Simulation summary

MoSi₄W (P2₁/m), As replacing Si (next to 2 Mo, 5 Si and 3 W), sublattice concentration 1/16 by revPBE -> density of states within about 0.4 eV of the Fermi level 0.168 states/eV per atom
PdPtCu6 (Fm-3m) by EAM (force field) -> volume 12.1 Å³ per atom
PtNi2Si3 (P-4m2) by WC -> density of states within about 0.4 eV of the Fermi level 0.431 states/eV per atom
Al₄InSb₅ (Cm), S replacing Sb (site 5 of 5), sublattice concentration 1/15 by r2SCAN+D3(BJ) (remark: doubtful) -> net spin moment of the cell 0.122 μB, largest spin moment on one atom 0.027 μB
SSeSn (P3m1), neutral Se-on-Sn antisite (next to 6 Se), 36-atom simulation cell by PBE+D3(BJ) -> mean outward shift of the defect site's first shell of neighbours -0.034 Å, largest shift of a host atom 0.039 Å
C₂Hf₃N₂Ti (R3m), neutral Hf vacancy (site 3 of 3), 32-atom simulation cell by PBEsol -> density of states within about 0.4 eV of the Fermi level 0.180 states/eV per atom
Pb₂Pd (I4/mcm), (101)-oriented surface, d_slab = 4.4 Å by LDA -> density of states within about 0.2 eV of the Fermi level 0.453 states/eV per atom
Al₃Cu₂ (P3̄m1) by PBEsol -> volume 14.4 Å³ per atom
CHfN₂Ti₂ (Imm2) by optB88-vdW (remark: doubtful: it includes the strain energy of another functional's geometry) -> formation energy -1.69 eV per atom
β-manganese monoboride, (001)-oriented surface, d_slab = 8.1 Å by vdW-DF-C09 -> magnetic moment 0.73 μB per atom
Si₂WZr (Pmc2₁), (010)-oriented surface, d_slab = 14.9 Å by PBEsol -> density of states within about 0.2 eV of the Fermi level 0.678 states/eV per atom
Ge₂O₆Sn (C2/c) by r2SCAN -> lattice constant a 9.998 Å, lattice constant b 9.057 Å, lattice constant c 5.606 Å